Calculated properties

At the r²SCAN level, tetragonal Y₂MgPt₂ [P4/mbm] (remark: metallic, and in good metals electrons carry most of the heat) shows a bulk over shear modulus of 3.13, a longitudinal sound speed of 3.93 km/s, a transverse sound speed of 1.86 km/s, a mean sound speed of 2.10 km/s, a Debye temperature of 223 K and a minimum lattice thermal conductivity of 0.54 W/(m K).